Relaxed structures from a DFT study of a C vacancy near the interface of SiO2 on 4H-SiC(1-100)

They can include metastable forms and reference structures, such as a clean host or a free molecule. Learned potentials proposed many of the starting structures, and made any amorphous part.

A periodic cell (C79H4O69Si112, charge +1, net moment 1 μB), relaxed in r2SCAN:
264
Lattice="12.3112 0 0 0 10.0772 0 -0.1149 0.7693 25.09" pbc="T T T"
Si 7.642 5.17 0.164
Si 4.543 5.283 0.169
C 7.768 7.086 0.214
C 1.512 7.193 0.239
C 4.63 7.202 0.156
H 3.051 10.037 0.177
Si 10.789 5.16 0.298
Si 1.506 5.307 0.306
C 10.752 7.073 0.374
Si 9.658 2.726 0.713
Si 0.047 2.675 1.142
Si 3.039 2.796 1.121
C 9.164 4.514 1.052
C 6.109 4.567 1.074
Si 3.07 7.766 1.133
Si 6.176 7.767 1.068
Si 6.031 2.72 1.178
C 0.018 4.56 1.164
C 3.059 4.686 1.185
Si 9.221 7.765 1.215
Si 12.302 7.769 1.184
C 3.059 9.635 1.2
C 12.257 9.642 1.199
C 6.186 9.673 1.179
C 9.192 9.695 1.248
Si 1.516 0.203 2.05
Si 4.59 0.201 2.04
C 1.568 2.096 2.038
C 4.55 2.102 2.03
C 10.814 2.067 2.042
Si 7.652 0.133 2.135
Si 10.762 0.188 2.12
O 7.39 1.982 2.221
Si 6.108 5.219 2.885
Si 9.192 5.167 2.869
Si 12.296 5.207 2.938
C 3.061 7.141 2.92
C 6.151 7.114 2.862
C 9.208 7.081 2.946
C 12.294 7.105 2.942
Si 3.05 5.255 2.951
Si 1.517 2.709 3.819
Si 4.556 2.715 3.826
Si 10.747 2.703 3.791
C 7.648 4.549 3.76
C 1.517 4.597 3.839
C 4.588 4.6 3.811
C 10.732 4.582 3.79
Si 1.518 7.748 3.83
Si 4.601 7.748 3.796
Si 7.67 7.713 3.816
Si 10.755 7.717 3.838
C 1.508 9.636 3.825
C 4.597 9.639 3.812
Si 7.627 2.693 3.879
C 7.664 9.625 3.867
C 10.746 9.61 3.863
Si 3.045 0.182 4.713
Si 6.112 0.174 4.735
Si 9.217 0.165 4.74
Si 12.288 0.18 4.731
C 3.041 2.078 4.712
C 6.103 2.071 4.702
C 9.189 2.064 4.663
C 12.274 2.078 4.695
Si 1.506 5.224 5.618
Si 4.585 5.225 5.594
Si 7.662 5.206 5.582
Si 10.738 5.215 5.584
C 1.513 7.118 5.608
C 4.597 7.119 5.577
C 7.667 7.101 5.583
C 10.748 7.105 5.605
Si 3.037 2.702 6.485
Si 6.118 2.7 6.481
Si 9.204 2.698 6.482
Si 12.272 2.702 6.477
C 3.05 4.592 6.497
C 6.121 4.585 6.461
C 9.204 4.583 6.468
C 12.265 4.59 6.489
Si -0.03 7.736 6.507
Si 3.055 7.738 6.492
Si 6.131 7.733 6.482
Si 9.21 7.73 6.492
C -0.03 9.624 6.5
C 3.046 9.626 6.485
C 6.129 9.621 6.491
C 9.211 9.622 6.502
C 4.584 2.071 7.334
C 7.664 2.072 7.348
C 1.489 2.075 7.358
C 10.742 2.079 7.38
Si 1.504 10.257 7.385
Si 4.584 10.252 7.369
Si 7.671 10.254 7.381
Si 10.751 10.257 7.4
Si 6.121 5.219 8.24
C 6.143 7.11 8.246
Si 3.051 5.219 8.29
Si 9.207 5.22 8.263
Si 12.259 5.22 8.282
C 3.06 7.113 8.273
C 9.208 7.113 8.264
C 12.271 7.113 8.287
Si 1.481 2.694 9.133
Si 4.59 2.7 9.092
Si 7.663 2.701 9.128
C 1.485 4.583 9.15
C 7.655 4.588 9.095
C 4.594 9.61 9.129
C 7.679 9.627 9.148
Si 10.746 2.708 9.185
C 4.606 4.589 9.168
C 10.724 4.598 9.205
Si 1.511 7.738 9.161
Si 4.619 7.726 9.151
Si 7.674 7.741 9.158
Si 10.729 7.742 9.188
C 1.499 9.625 9.159
C 10.753 9.632 9.175
C 3.047 2.043 9.916
C 6.109 2.065 9.961
C 9.194 2.074 10.022
Si 3.057 10.222 10.018
Si 6.126 10.258 10.004
C -0.022 2.093 10.106
Si -0.027 10.266 10.091
Si 9.215 10.267 10.054
Si 7.645 5.23 10.849
Si 1.48 5.231 10.924
C 1.515 7.122 10.935
C 4.662 7.109 10.933
C 7.679 7.128 10.939
Si 4.646 5.216 10.989
Si 10.716 5.253 11.021
C 10.709 7.146 10.994
Si 3.032 2.696 11.618
Si 6.065 2.672 11.72
C 3.031 4.584 11.746
Si 9.207 2.681 11.799
C 9.119 4.557 11.774
Si 3.107 7.693 11.782
Si -0.033 7.76 11.815
Si 6.171 7.797 11.838
C 3.071 9.564 11.798
C 6.136 9.67 11.767
C 9.218 9.689 11.841
Si -0.02 2.751 11.932
C 6.205 4.545 11.859
C -0.049 4.646 11.929
Si 9.173 7.812 11.883
C -0.024 9.623 11.884
C 4.512 2.084 12.593
C 7.602 2.112 12.634
C 1.608 2.045 12.651
C 10.731 2.083 12.719
Si 1.564 10.217 12.694
Si 4.588 10.271 12.66
Si 7.646 10.324 12.681
Si 10.759 10.288 12.799
O 8.696 4.942 13.145
O 3.279 6.922 13.234
O 12.234 7.102 13.316
Si 7.154 4.447 13.529
Si 2.986 5.33 13.458
O 6.38 7.489 13.465
O 8.97 7.557 13.514
Si 0.075 5.504 13.621
H 10.661 2.476 13.744
O 7.307 2.833 13.887
O 2.119 2.518 13.951
Si 3.764 2.769 14.131
H 4.623 9.812 14.064
O 1.558 5.241 14.197
O 1.716 9.709 14.221
O 7.606 9.716 14.194
O 4.005 4.397 14.325
Si 7.651 8.086 14.344
O 10.819 9.824 14.368
O 11.372 5.085 14.802
O 6.649 5.126 14.868
O 4.204 2.072 15.493
O 2.788 7.74 15.743
Si 1.754 8.997 15.669
O 7.642 7.813 15.938
Si 11.183 9.413 15.9
O 0.23 8.519 15.969
Si 11.328 4.692 16.372
Si 6.108 5.165 16.39
O 11.006 3.108 16.47
O 5.072 6.413 16.459
O 9.948 8.68 16.606
O 2.276 10.105 16.746
O 11.511 0.624 16.802
Si 3.983 7.529 16.834
Si 4.198 2.842 16.921
O 5.489 3.785 16.962
O 2.955 3.866 17.08
O 0.448 4.941 17.131
O 10.123 5.478 17.09
O 4.618 9.029 17.1
Si 8.498 8.362 17.243
O 7.42 5.275 17.279
Si 11.695 2.042 17.474
O 0.934 2.434 17.713
Si 3.581 10.157 17.72
Si 1.534 3.938 17.826
O 4.168 1.579 17.941
Si 8.799 5.552 18.017
O 7.773 9.657 17.958
O 3.244 7.105 18.221
O 8.666 7.16 18.356
O 11.036 2.149 18.942
O 8.906 4.389 19.164
O 3.17 9.604 19.19
O 1.816 4.348 19.365
Si 8.024 10.227 19.49
Si 3.322 8.026 19.553
O 9.595 9.802 19.616
O 7.906 1.809 19.788
O 4.807 7.793 20.144
Si 8.578 3.269 20.319
O 11.679 8.166 20.391
Si 11.292 2.177 20.54
O 2.08 7.622 20.482
O 7.011 9.345 20.467
Si 10.666 9.4 20.753
Si 1.22 4.346 20.863
O 0.221 3.086 21.023
Si 6.107 8.095 21.045
O 11.536 0.659 21.065
O 9.921 2.818 21.115
O 0.396 5.738 21.07
Si 0.61 7.346 21.082
O 6.934 6.703 21.223
O 7.806 4.206 21.448
O 2.46 4.152 21.934
O 9.652 9.048 21.961
Si 7.797 5.682 22.147
O 9.22 6.485 22.389
O 5.496 8.366 22.519
O 0.642 7.879 22.6
Si 9.35 7.964 23.081
O 2.953 9.025 23.143
Si 2.769 4.511 23.477
Si 1.417 8.802 23.646
Si 4.498 8.955 23.611
O 7.285 5.482 23.698
O 0.741 10.299 23.672
O 4.121 5.426 23.752
O 5.033 10.519 23.751
O 7.721 1.082 23.921
O 1.487 5.42 23.907
O 7.969 8.311 23.924
O 10.486 1.052 23.983
H 10.778 5.604 23.959
O 10.627 8.214 24.063
Si 6.219 1.141 24.582
Si 12.02 1.07 24.581
O 2.916 3.269 24.566
Si 9.092 1.389 24.756
O 0.05 2.666 24.763
O 6.053 2.759 24.832

A periodic cell (C79H4O69Si112, charge +1, net moment 1 μB), relaxed in r2SCAN:
264
Lattice="12.3112 0 0 0 10.0772 0 -0.1149 0.7693 25.09" pbc="T T T"
C 4.59 7.175 0.146
Si 7.632 5.153 0.182
Si 4.502 5.27 0.159
C 7.753 7.064 0.208
C 1.472 7.181 0.238
H 3.018 10.02 0.167
Si 1.466 5.294 0.308
Si 10.74 5.136 0.36
C 10.73 7.038 0.38
Si 5.936 2.695 1.031
C 6.081 4.551 1.05
Si 6.148 7.743 1.045
Si 2.985 2.784 1.111
Si 3.038 7.752 1.127
C 6.132 9.645 1.142
Si 12.295 2.659 1.168
C 12.294 4.539 1.182
C 9.141 4.562 1.17
C 3.025 4.672 1.183
Si 9.203 7.743 1.218
Si 12.273 7.758 1.194
C 3.024 9.62 1.19
C 12.216 9.639 1.197
C 9.175 9.656 1.216
Si 9.181 2.743 1.454
Si 1.486 0.189 2.046
Si 4.562 0.183 2.023
C 1.522 2.083 2.04
C 4.516 2.082 1.996
Si 7.618 0.087 2.094
Si 10.726 0.181 2.126
C 10.774 2.069 2.114
C 6.155 7.109 2.846
Si 3.049 5.249 2.949
Si 6.118 5.207 2.884
Si 9.198 5.239 2.942
C 3.057 7.135 2.916
Si 12.293 5.204 2.96
C 9.221 7.121 2.967
C 12.292 7.103 2.951
Si 1.535 2.707 3.828
Si 4.594 2.712 3.791
Si 7.786 2.728 3.771
C 1.522 4.595 3.845
C 4.595 4.597 3.799
C 7.66 4.608 3.798
C 10.742 4.592 3.83
Si 1.52 7.745 3.833
Si 4.605 7.745 3.785
Si 7.67 7.722 3.819
C 1.507 9.634 3.823
C 4.6 9.637 3.799
Si 10.789 2.703 3.874
Si 10.764 7.734 3.858
C 7.672 9.632 3.856
C 10.749 9.618 3.871
C 6.181 2.083 4.606
Si -0.014 0.183 4.741
Si 3.056 0.181 4.705
Si 6.128 0.191 4.706
C 0.007 2.08 4.732
C 3.074 2.079 4.696
C 9.25 2.07 4.741
Si 9.225 0.178 4.753
Si 1.517 5.226 5.626
Si 4.599 5.225 5.587
Si 7.67 5.223 5.598
Si 10.753 5.226 5.615
C 1.521 7.12 5.612
C 4.607 7.122 5.569
C 7.677 7.119 5.592
C 10.758 7.114 5.621
Si 6.162 2.706 6.431
Si -0.013 2.707 6.506
Si 3.062 2.705 6.475
Si 9.228 2.707 6.514
C -0.028 4.595 6.507
C 3.066 4.595 6.494
C 6.133 4.59 6.458
C 9.216 4.595 6.488
Si -0.018 7.741 6.518
Si 3.068 7.74 6.49
Si 6.14 7.746 6.477
Si 9.22 7.741 6.504
C -0.018 9.629 6.507
C 3.058 9.629 6.479
C 6.141 9.637 6.473
C 9.222 9.628 6.51
C 4.619 2.077 7.304
C 1.52 2.078 7.365
C 7.679 2.079 7.351
C 10.768 2.087 7.408
Si 1.52 10.261 7.388
Si 4.601 10.259 7.358
Si 7.681 10.262 7.379
Si 10.763 10.265 7.41
Si 6.133 5.222 8.239
C 6.154 7.116 8.242
Si -0.037 5.225 8.297
Si 3.065 5.222 8.289
Si 9.219 5.228 8.277
C -0.027 7.118 8.297
C 3.072 7.116 8.271
C 9.22 7.12 8.274
Si 1.504 2.697 9.14
Si 4.614 2.704 9.076
Si 7.674 2.707 9.13
C 7.665 4.594 9.101
Si 4.632 7.731 9.148
C 4.607 9.616 9.122
C 7.689 9.632 9.147
Si 10.765 2.713 9.202
C 1.503 4.587 9.156
C 4.62 4.592 9.166
C 10.739 4.604 9.219
Si 1.525 7.742 9.165
Si 7.684 7.747 9.16
Si 10.741 7.747 9.197
C 1.514 9.628 9.162
C 10.766 9.636 9.183
C 3.073 2.046 9.912
C 6.122 2.068 9.961
C 9.206 2.079 10.027
Si 3.073 10.226 10.017
Si 6.138 10.262 10.003
C 0 2.097 10.116
Si -0.012 10.27 10.096
Si 9.225 10.272 10.057
Si 1.495 5.233 10.929
Si 7.656 5.233 10.854
C 1.529 7.124 10.939
C 4.674 7.111 10.931
C 7.689 7.132 10.94
Si 4.658 5.218 10.989
Si 10.729 5.257 11.032
C 10.721 7.149 11.002
Si 3.052 2.697 11.617
Si 6.077 2.674 11.721
Si 9.219 2.684 11.806
C 3.046 4.585 11.75
C 9.13 4.56 11.783
Si 3.121 7.695 11.784
Si -0.02 7.763 11.821
Si 6.182 7.799 11.838
C 3.085 9.566 11.8
C 6.147 9.673 11.767
C 9.228 9.692 11.844
Si -0.003 2.753 11.939
C 6.216 4.547 11.862
C -0.034 4.648 11.935
Si 9.183 7.815 11.886
C -0.011 9.625 11.889
C 4.527 2.086 12.596
C 7.613 2.113 12.638
C 1.624 2.046 12.652
C 10.745 2.085 12.724
Si 1.577 10.219 12.697
Si 4.602 10.273 12.662
Si 7.656 10.325 12.684
Si 10.769 10.289 12.801
O 8.703 4.942 13.154
O 3.295 6.921 13.236
O -0.06 7.104 13.321
Si 7.16 4.446 13.534
Si 3.001 5.33 13.462
O 6.387 7.488 13.464
O 8.977 7.557 13.516
Si 0.09 5.506 13.626
H 10.675 2.476 13.749
O 7.313 2.832 13.89
O 2.134 2.519 13.951
Si 3.778 2.768 14.134
H 4.637 9.814 14.065
O 1.572 5.242 14.202
O 1.725 9.711 14.226
O 7.613 9.713 14.196
O 4.017 4.396 14.331
Si 7.657 8.083 14.345
O 10.82 9.817 14.368
O 11.38 5.087 14.801
O 6.651 5.12 14.874
O 4.21 2.063 15.495
O 2.788 7.732 15.742
Si 1.755 8.99 15.671
O 7.645 7.803 15.938
Si 11.183 9.402 15.899
O 0.23 8.509 15.964
Si 11.328 4.682 16.367
Si 6.105 5.155 16.393
O 11.012 3.095 16.454
O 5.068 6.402 16.463
O 9.947 8.672 16.61
O 11.515 0.611 16.8
Si 3.978 7.518 16.835
O 2.272 10.091 16.757
Si 4.198 2.828 16.924
O 5.486 3.776 16.968
O 2.952 3.85 17.08
O 0.446 4.93 17.128
O 10.118 5.454 17.092
O 4.616 9.017 17.107
Si 8.497 8.346 17.247
O 7.413 5.268 17.286
Si 11.691 2.031 17.467
O 0.928 2.423 17.718
Si 3.579 10.143 17.729
Si 1.53 3.926 17.823
O 4.165 1.565 17.945
Si 8.796 5.534 18.021
O 7.76 9.633 17.965
O 3.233 7.093 18.219
O 8.672 7.143 18.358
O 11.018 2.136 18.928
O 8.894 4.367 19.166
O 3.174 9.586 19.201
O 1.808 4.342 19.361
Si 8.004 10.203 19.497
Si 3.319 8.005 19.556
O 9.577 9.789 19.624
O 7.881 1.785 19.788
O 4.806 7.758 20.142
Si 8.56 3.243 20.317
O 11.679 8.155 20.347
Si 11.275 2.157 20.526
O 2.078 7.601 20.488
O 7.001 9.314 20.479
Si 10.665 9.378 20.739
Si 1.195 4.337 20.85
O 0.198 3.076 21.007
O 11.534 10.717 21.049
O 9.902 2.783 21.109
O 0.374 5.729 21.058
Si 0.595 7.336 21.064
Si 6.099 8.059 21.054
O 6.934 6.674 21.244
O 7.789 4.174 21.449
O 2.425 4.141 21.93
O 9.677 9.001 21.961
Si 7.806 5.646 22.155
O 9.239 6.438 22.364
O 5.467 8.317 22.524
O 0.586 7.883 22.579
Si 9.368 7.908 23.07
O 2.897 8.967 23.124
Si 2.722 4.499 23.471
Si 1.362 8.79 23.64
Si 4.441 8.903 23.593
O 4.085 5.397 23.749
O 7.322 5.457 23.716
O 0.7 10.298 23.684
O 4.933 10.471 23.725
O 7.623 0.907 23.866
O 10.426 1 23.946
O 1.447 5.42 23.903
O 7.989 8.25 23.917
H 10.658 5.478 24.042
O 10.639 8.151 24.064
Si 6.136 1.09 24.526
Si 11.948 1.059 24.575
O 2.837 3.255 24.56
Si 9 1.241 24.675
O 5.888 2.711 24.683
O -0.097 2.675 24.779
O 8.813 2.823 25.082

A periodic cell (C79H4O69Si112, charge +2), relaxed in r2SCAN:
264
Lattice="12.3112 0 0 0 10.0772 0 -0.1149 0.7693 25.09" pbc="T T T"
Si 7.63 5.165 0.136
Si 4.488 5.343 0.143
C 4.614 7.237 0.149
C 7.767 7.077 0.203
C 1.496 7.2 0.23
H 3.04 10.043 0.17
Si 10.759 5.124 0.315
Si 1.472 5.313 0.3
C 10.738 7.029 0.366
Si 5.792 2.843 0.975
C 6.067 4.62 1.034
Si 9.262 2.568 1.098
Si 2.977 2.814 1.108
C 9.132 4.442 1.069
Si 3.052 7.779 1.131
Si 6.177 7.775 1.061
Si 0.012 2.671 1.169
C 12.301 4.545 1.173
C 3.03 4.7 1.179
Si 9.222 7.734 1.21
Si 12.289 7.756 1.181
C 3.054 9.646 1.195
C 9.21 9.647 1.236
C 12.247 9.639 1.191
C 6.203 9.706 1.177
Si 4.594 0.199 2.031
C 1.536 2.091 2.045
C 4.535 2.106 2.006
Si 7.7 0.093 2.143
Si 1.509 0.194 2.053
Si 10.765 0.161 2.132
C 10.764 2.059 2.065
O 7.789 1.977 2.186
Si 6.106 5.219 2.885
Si 9.201 5.166 2.891
C -0.014 7.1 2.94
C 3.062 7.146 2.914
C 6.158 7.115 2.852
C 9.216 7.069 2.944
Si 12.293 5.204 2.95
Si 3.043 5.262 2.951
Si 1.526 2.71 3.833
Si 4.575 2.724 3.815
Si 10.765 2.698 3.835
C 7.654 4.546 3.753
C 1.519 4.596 3.84
C 4.591 4.603 3.799
C 10.737 4.576 3.804
Si 1.521 7.746 3.835
Si 4.604 7.749 3.793
Si 7.679 7.702 3.821
Si 10.762 7.708 3.847
C 1.512 9.634 3.823
C 4.606 9.643 3.8
Si 7.692 2.692 3.897
C 7.683 9.613 3.871
C 10.754 9.602 3.87
C 6.137 2.062 4.65
Si -0.013 0.173 4.743
Si 3.055 0.18 4.712
Si 6.126 0.166 4.727
C -0.018 2.072 4.708
C 3.061 2.078 4.698
C 9.222 2.06 4.71
Si 9.232 0.158 4.762
Si 1.513 5.224 5.626
Si 4.592 5.226 5.594
Si 7.671 5.205 5.592
Si 10.746 5.214 5.603
C 1.52 7.116 5.607
C 4.606 7.12 5.569
C 7.677 7.097 5.582
C 10.756 7.101 5.61
Si -0.025 2.7 6.495
Si 3.052 2.702 6.484
Si 6.139 2.696 6.469
Si 9.224 2.696 6.513
C 3.061 4.591 6.492
C 6.13 4.58 6.453
C 9.212 4.58 6.475
C 12.276 4.588 6.494
Si -0.021 7.733 6.516
Si 3.064 7.736 6.494
Si 6.14 7.731 6.483
Si 9.22 7.726 6.503
C -0.019 9.621 6.504
C 3.057 9.625 6.479
C 6.141 9.621 6.482
C 9.222 9.616 6.512
C 4.603 2.068 7.317
C 7.675 2.068 7.349
C 1.508 2.073 7.357
C 10.76 2.076 7.396
Si 4.596 10.249 7.368
Si 1.517 10.255 7.391
Si 7.68 10.251 7.388
Si 10.763 10.254 7.414
Si 6.13 5.216 8.243
C 6.152 7.107 8.241
Si 3.061 5.217 8.293
Si 9.216 5.219 8.275
Si 12.269 5.219 8.293
C -0.03 7.111 8.29
C 3.069 7.111 8.269
C 9.218 7.11 8.268
Si 1.496 2.692 9.139
Si 4.604 2.698 9.089
Si 7.671 2.699 9.136
C 7.663 4.586 9.096
C 4.604 9.608 9.124
C 7.687 9.624 9.148
Si 10.76 2.706 9.201
C 1.497 4.582 9.15
C 4.616 4.586 9.164
C 10.734 4.597 9.21
Si 1.521 7.737 9.165
Si 4.629 7.724 9.152
Si 7.683 7.739 9.163
Si 10.739 7.74 9.197
C 1.51 9.623 9.159
C 10.764 9.629 9.181
C 3.063 2.041 9.913
C 6.118 2.062 9.961
C 9.204 2.072 10.025
Si 3.069 10.22 10.022
Si 6.135 10.256 10.008
C -0.007 2.091 10.111
Si -0.015 10.264 10.098
Si 9.224 10.265 10.061
Si 1.491 5.23 10.928
Si 7.652 5.228 10.855
C 1.526 7.12 10.935
C 4.671 7.107 10.93
C 7.687 7.126 10.939
Si 4.655 5.214 10.992
Si 10.726 5.252 11.03
C 10.718 7.144 10.998
Si 3.045 2.694 11.62
Si 6.073 2.67 11.725
C 3.042 4.582 11.747
Si 9.217 2.679 11.807
C 9.128 4.555 11.778
Si 3.117 7.692 11.785
Si -0.023 7.76 11.819
Si 6.18 7.795 11.84
C 3.081 9.562 11.798
C 6.144 9.668 11.768
C 9.227 9.687 11.844
Si -0.007 2.75 11.94
C 6.213 4.543 11.859
C -0.038 4.645 11.93
Si 9.181 7.811 11.888
C -0.014 9.622 11.886
C 4.522 2.082 12.595
C 7.61 2.11 12.637
C 1.619 2.043 12.652
C 10.742 2.082 12.722
Si 1.574 10.216 12.697
Si 4.598 10.269 12.664
Si 7.654 10.322 12.685
Si 10.768 10.287 12.803
O 8.701 4.941 13.147
O 3.291 6.919 13.234
O 12.248 7.101 13.317
Si 7.16 4.445 13.535
Si 2.997 5.328 13.463
O 6.386 7.484 13.463
O 8.975 7.554 13.515
Si 0.085 5.503 13.624
H 10.672 2.474 13.747
O 2.131 2.517 13.949
O 7.312 2.83 13.888
Si 3.775 2.766 14.135
H 4.633 9.809 14.067
O 1.567 5.238 14.198
O 1.723 9.706 14.222
O 7.612 9.711 14.195
O 4.016 4.395 14.326
Si 7.656 8.081 14.347
O 10.824 9.82 14.369
O 11.373 5.083 14.793
O 6.652 5.124 14.871
O 4.212 2.068 15.496
O 2.79 7.738 15.744
Si 1.756 8.995 15.672
O 7.644 7.807 15.939
Si 11.185 9.411 15.902
O 0.231 8.518 15.97
Si 11.326 4.693 16.364
Si 6.108 5.164 16.393
O 11.003 3.108 16.463
O 5.072 6.411 16.461
O 9.947 8.681 16.607
O 2.276 10.105 16.747
O 11.511 0.622 16.804
Si 3.983 7.527 16.835
Si 4.201 2.839 16.924
O 5.49 3.785 16.968
O 2.955 3.862 17.077
O 0.448 4.943 17.117
O 10.123 5.48 17.083
O 4.617 9.026 17.108
Si 8.498 8.36 17.241
O 7.419 5.277 17.283
Si 11.691 2.044 17.468
O 0.928 2.437 17.717
Si 3.58 10.158 17.721
Si 1.53 3.94 17.813
O 4.168 1.577 17.946
Si 8.801 5.556 18.011
O 7.766 9.655 17.954
O 3.241 7.101 18.222
O 8.668 7.162 18.358
O 11.024 2.152 18.935
O 8.911 4.395 19.162
O 3.164 9.604 19.193
O 1.803 4.362 19.354
Si 3.315 8.027 19.548
Si 8.013 10.233 19.478
O 9.583 9.81 19.618
O 7.894 1.814 19.775
O 4.796 7.793 20.154
Si 8.573 3.269 20.302
O 11.672 8.174 20.377
Si 11.28 2.181 20.53
O 2.077 7.622 20.487
O 7.004 9.355 20.468
Si 10.663 9.409 20.74
Si 1.198 4.356 20.842
O 0.204 3.096 21.02
Si 6.1 8.106 21.037
O 11.531 0.666 21.064
O 9.907 2.814 21.113
O 0.38 5.748 21.07
Si 0.6 7.355 21.067
O 6.932 6.718 21.23
O 7.795 4.204 21.436
O 2.439 4.163 21.923
O 9.663 9.05 21.965
Si 7.793 5.679 22.125
O 9.217 6.474 22.397
O 5.492 8.382 22.521
O 0.622 7.897 22.588
Si 9.352 7.958 23.067
O 2.932 9.045 23.14
Si 2.732 4.528 23.456
Si 1.393 8.82 23.632
Si 4.478 8.972 23.593
O 4.082 5.452 23.743
O 7.277 5.468 23.683
O 0.721 10.323 23.675
O 5.008 10.535 23.754
O 7.705 1.087 23.92
O 1.447 5.422 23.905
O 7.977 8.315 23.925
O 10.46 1.097 23.977
H 10.73 5.489 23.992
O 10.629 8.182 24.061
Si 6.206 1.143 24.566
Si 11.994 1.088 24.578
O 2.89 3.287 24.558
O 6.013 2.784 24.746
Si 9.072 1.365 24.765
O -0.033 2.701 24.778
